Simulation summary

We ran PBEsol on rescaled r2SCAN geometries on a freestanding 0.63 nm (110) film of RhAl in Pm-3m, #221 (3 atomic layers thick, top surface covered by an ordered nitrogen overlayer at 8 atoms nm⁻²) (remark: not checked against measurements) and found that its nitrogen adsorption energy ΔE_ads per adatom (referenced to ½ N2, negative if favorable, without zero-point correction) is 0.68 eV.

We ran HSE06 on r2SCAN geometries on a Zn atom (bonded to 5 O at 1.97 to 2.20 Å) in InGaZnO4 (amorphous) (no defects, quench #3) (remark: such values missed their lab check; a learned potential made the glass; the sign means little, as η is near 1) and found that its C_Q(⁶⁷Zn) is 10.5 MHz.

When interstitial H near the interface of Al2O3 on Al0.25Ga0.75N(0001) (1.4 Å into the amorphous Al2O3 from interface 1, the Ga face, (0001), of Al0.25Ga0.75N against Al2O3, bonded to 1 H at charge +1, bonded to 1 Al + 1 Ga at charge -1) is calculated with HSE06 (remark: one site in one model; a metastable level; the defect moves or rebonds away from this site; this method missed its lab check), the +1/0 CTL relative to the Al0.25Ga0.75N VBM is 3.22 eV, the trap level (+1/0) below E_C of Al0.25Ga0.75N is 0.49 eV, the E_t − E_v (+1/0), a-Al2O3 is 3.56 eV and the (+1/0) charge transition level below the CBM of amorphous Al2O3 is 1.87 eV.

When Ga on a lattice site (GaC) in cubic diamond (C) (charge -1, defect conc. 1E20 cm-3, w/o free-carrier scattering) is calculated with HSE06 (partly with r2SCAN force constants) + T-matrix and Boltzmann transport (remark: the same calculation in r2SCAN missed its lab check on dopants that give free carriers), the LTC at room temperature with the defect modelled solely by its mass difference ΔM is 675 W/(m·K) and the LTC at room temperature with the defect modelled solely by changes in interatomic force constants is 1220 W/(m·K).

We ran PBEsol ΔSCF on r2SCAN+rVV10 geometries on a C atom (bonded to H, 2 C and Mg; C-C 1.41 to 1.42 Å, C-Mg 2.48 Å; one of 5 alike) of intact adsorbed MgCp2 on half-monolayer (2×1) phase of O in triply coordinated sites on Mo(110) (surface coverage 0.89 nm⁻²) (remark: its lab check passed, but had no case like this; partly dissociated, with a bond stretched by over 18%) and found that its carbon 1s electron binding energy below the Fermi level after calibration against a single experimental peak is 283.81 eV.

We ran PBEsol on B_i at the (111) twin boundary in MnP-type NiSi (A = 1.14 nm² per solute) (remark: not checked against measurements; the cut leaves faces that lie above the crystal's plain ones) and found that its Rice-Wang strengthening energy per solute atom (positive = strengthening, negative = embrittling), solute left at its as-cleaved site is 0.96 eV.

When Ti(NH3)CpCl2 adsorbed on N/Ti-terminated TiN(100) is calculated with rev-vdW-DF2 (remark: some starts fell apart, so it may be short-lived), the q_Bader(ads) is -0.28 e, the ΔΦ upon adsorption (1 adsorbate per 1.07 nm²) is -0.12 eV and the maximum harmonic vibrational wavenumber of the adsorbate is 3417 cm-1.

When one W atom on free-standing monolayer h-BN with a divacancy is calculated with HSE06+rVV10 on r2SCAN+rVV10 geometries (remark: not checked against measurements; assumes that the spin changes freely; leaving the opening costs more), the penetration barrier through the sheet from the landing site is 1.11 eV.

We ran r2SCAN+rVV10//rev-vdW-DF2 on HCOOH on Rh(111) (remark: the same calculation in rev-vdW-DF2 missed its lab check on binding energies; some starts fell apart, so it may be short-lived; the slab's lower magnetic state isn't used) and found that its Gibbs adsorption energy within the harmonic approximation at 200 °C and 10 Pa is 0.26 eV, its Gibbs adsorption energy within the harmonic approximation at 300 °C and 10 Pa is 0.51 eV and its Gibbs adsorption energy within the harmonic approximation at 400 °C and 10 Pa is 0.75 eV.

We ran B3LYP-D4/C-PCM with 12 explicit outer waters on the aqueous species ScF5(H2O)²⁻ (S = 0 state in an octahedral environment) and found that its mean bond length ⟨Sc–F⟩ is 2.026 Å, its average Sc–OH₂ bond length is 2.189 Å, its number of H-bonds donated by the solute to the outer waters is 2 and its number of hydrogen bonds accepted from outer-sphere water molecules is 9.

When the reaction Al(acac)3* → Al vacancy + Al(acac)3(g) at a top Al atom (originally bonded to 3 O and 3 F) on fluorinated alpha-Al2O3(0001), 15.3 F/nm² (A = 1.37 nm² per surface cell) is calculated with rev-vdW-DF2//r2SCAN+rVV10 (remark: not checked against measurements; a state may be metastable), the desorption energy of the volatile etch product is 1.01 eV.

When N on Si's site in diamond cubic Si in Fd-3m (charge +1) is calculated with HSE06, the N–Si distance to the 4 nearest Si neighbors is 2.03 Å and the radial force constant k_r between N and each of its 4 nearest Si neighbours is 1.9 eV/Å².

We ran PBEsol (partly with r2SCAN force constants) + T-matrix and Boltzmann transport on an In substitutional on B (InB) in cubic BAs in F-43m, #216 (uncharged defects, concentration 1×10^20 cm^-3) (remark: the same calculation in r2SCAN missed its lab check; from a small supercell, whose images affect the defect strongly) and found that its avg. phonon-defect relaxation rate 1/τ_def (f = 1.5 THz) is 1.3 ns⁻¹, its avg. phonon-defect relaxation rate 1/τ_def (f = 2 THz) is 10 ns⁻¹, its avg. phonon-defect relaxation rate 1/τ_def (f = 3 THz) is 140 ns⁻¹, its avg. phonon-defect relaxation rate 1/τ_def (f = 4 THz) is 71 ns⁻¹, its avg. phonon-defect relaxation rate 1/τ_def (f = 6 THz) is 61 ns⁻¹ and its avg. phonon-defect relaxation rate 1/τ_def (f = 8 THz) is 44 ns⁻¹.

When the dipolar dissociation (DD) channel e⁻ + LaCl3(OH2) → Cl⁻ + [LaCl2(OH2)]⁺ + e⁻ (gas phase) is calculated with ωB97M-V//ωB97X-D3(BJ) (remark: not checked against measurements), the thermochemical threshold at 0 K is 7.22 eV.

When one Ne atom in amorphous Nb2O5 (at one cell's bottleneck, in a ring of 6 Nb and 6 O atoms, centred 2.04 Å from the nearest atom of the undisturbed glass, closest contact Ne to O 2.56 Å) is calculated with PBE0-D3(BJ) on r2SCAN+rVV10 geometries (remark: not checked against measurements; a learned potential made the glass; bonds of the glass change), the gas permeation barrier, taken as the maximum insertion energy along the easiest path through the glass with respect to the free gas is 0.31 eV and the E_TS − E_min for diffusion (TS: highest point of the easiest path through the glass, min: lowest-energy site) is 0.39 eV.

We ran harmonic transition-state theory on optB88-vdW//rev-vdW-DF2 on the carbon-depositing step CH3C* → CH3* + C* on silicon-terminated Mo5Si3(110) (remark: the same calculation in rev-vdW-DF2 missed its lab check on barriers) and found that its log10 k_fwd (s⁻¹) at 200 °C is -11.0, its log10 k_fwd (s⁻¹) at 300 °C is -6.8, its log10 k_fwd (s⁻¹) at 400 °C is -3.8 and its lg(k_rev/s⁻¹) at 300 °C, site-normalised, unit coverages is 0.6.

When an ordered monolayer of the amine C8H19N (R-NH2 → RNH2*, R = octyl) on bare Cu(111) substrate (grafting density 5.21 molecules/nm², 2 per simulation cell) is calculated with rev-vdW-DF2 (remark: this kind of calculation missed its lab check; such tilts were far too large; not every molecule is bonded to the surface), the average cant angle of the tails, measured from the surface normal is 22.5 degrees.

We ran r2SCAN with semicore states on an O atom (bonded to 3 Ga at 1.81 to 1.98 Å) (the higher in coupling of 2 such) in amorphous In-Ga-O with In:Ga = 1:5 (no defects, quench #2) (remark: such values missed their lab check; a learned potential made the glass) and found that its oxygen-17 quadrupolar coupling C_Q is 3.64 MHz.

When a single interstitial W atom in a-Ti47N33O20 (optimized from starting points in the largest free-volume pockets, avg. over sites) is calculated with r2SCAN (remark: a learned potential made the glass), the Q_B(W), relaxed site is 0.84 e, the V_Bader(W) at the energy minimum is 16.1 Å³, the m_W at the local minimum is 0.0 μ_B and the d_min(W–X) at rest, X = any neighbouring atom is 2.05 Å.

When nitrogen incorporated in place of oxygen in an amorphous In-Ga-O network (In-to-Ga ratio of 1 to 2) (where the host O had bonds of 1.84 Å to Ga and 2.11 and 2.19 Å to In, Fermi level at the bottom of the conduction band, with respect to 1/2 N2 and 1/2 O2) is calculated with DD-PBE0 (remark: a learned potential made the glass; not checked against measurements, and a related check on crystals missed; a single hole may be bound too weakly; one site in one model), the ΔE_f (charge 0) is 4.58 eV.

When B2 IrAl (geometry optimized at the r²SCAN level) is calculated with HSE06, the ρλ at constant λ is 26.9 ×10⁻¹⁶ Ω m².

We ran optB86b-vdW on r2SCAN geometries on Al diffusion via vacancies in VN in P-6m2, #187 (on the V sublattice, in a pair with one V vacancy) (remark: the same calculation in r2SCAN missed its lab check; a structure wasn't relaxed in its final electronic state) and found that its activation energy of diffusion at a fixed vacancy concentration is 2.10 eV.

We ran ωB97M-V/C-PCM//B3LYP-D4 on the scission of the Si–Si bond in the Si native oxide model cluster SiH(OSiH3)2-SiH3 by aqueous HF2⁻ (associative pathway, 3 additional explicit waters, etchant concentration 1 mol/L) (remark: this method missed its lab check) and found that its free energy of the pre-reaction complex with respect to the isolated reactants at 25 °C is 40.8 kJ/mol, its relative free energy ΔG of the adduct IM1 at 25 °C (separated reactants taken as zero) is 28.5 kJ/mol, its Gibbs energy of the 2nd intermediate with respect to the infinitely separated reactants at 25 °C (bond ruptured, new group attached to the centre) is 40.7 kJ/mol, its G(TS3, 2 H transfers) − ΣG(isolated reactants) at 25 °C is 51.1 kJ/mol and its ΔG of the product complex vs. separated reactants (25 °C) is -119.8 kJ/mol.

When the aqueous SiF3-OSiF3 + HF reaction (Si–O cleavage, SiO2 cluster model) (associative pathway, 3 additional explicit waters, etchant concentration 1 mol/L) is calculated with PBE0-D3(BJ)/SMD//B3LYP-D4 (remark: this method missed its lab check), the largest free energy barrier at 25 °C measured from the reactants or any preceding minimum is 30.9 kJ/mol and the log10 of the reaction rate per bond in 1/s from the Eyring equation at 25 °C with 1 M etchant is 7.4.